DFT results

Formula; Symmetry; System; Method; Remark; Result
lanthanum rhodium germanide LaRhGe; #109; (110) slab, d_slab = 6.1 Å; r2SCAN meta-GGA; -; "average nearest-neighbor distance 2.524 angstrom; height difference between the highest and lowest nuclei in the film 3.477 angstrom; shortest interatomic contact 2.434 angstrom"
perovskite Ti3AlC; -; Nb at the Al position, 25% Nb doping; rev-vdW-DF2; -; N(E) within ~0.4 eV of E_F 0.793 states/eV per atom
lanthanum iron aluminum oxide La2FeAlO6; #87; -; PBEsol+SOC; not the ground state; "maximum site-projected spin moment 3.948 μB; magnitude of the largest atomic orbital magnetic moment 0.020 μB"
Mo4CrW3Mn4Al4; P-43m; -; r2SCAN meta-GGA; "not the ground state; doubtful"; bulk modulus B_0 162 GPa